Calculated properties

r2SCAN+U predicts that SrCu3O4 (space group #223) has an average volume per atom of 11.4 Å3/atom. r²SCAN gives beryllium telluride (space group #216) a net magnetization of 0.00 μ_B/atom. perturbation theory (r2SCAN+U) gives 2H-BaNiO3 (space group P63/mmc) a high-frequency dielectric constant used as input to AMSET of 5.5. r2SCAN+rVV10 predicts that the (001) facet of ZrSBr (space group #59) has a work function of 5.01 eV. Boltzmann equation in r2SCAN predicts that wurtzite-derived Zn3WN4 has a wave-like tunneling fraction of the lattice thermal conductivity at 300 K from the Boltzmann transport equation with r2SCAN of 0.48 %, a max-to-min anisotropy ratio of the phonon thermal conductivity at 300 K from r²SCAN BTE calculations of 1.24, a smallest eigenvalue of the κL tensor at 300 K (r2SCAN-BTE) of 33.02 W/(m K), an average frequency-normalised phonon linewidth at 300 K (Boltzmann transport, r2SCAN) of 0.57 % and an average lattice thermal conductivity at 300 K (r2SCAN) of 37.0 W/(m K). HSE gives Ag2ZnSnS4 (space group I-42m) a minimum direct CB1–CB2 splitting near the CBM (HSE06, up to 5 eV) of 2.10 eV. r2SCAN+rVV10 predicts that the (103) surface of SbSeI (space group Pnma) has a surface energy of 0.26 J/m2. r²SCAN predicts that high-temperature lithium borohydride has a net magnetization of 0.00 μ_B/atom.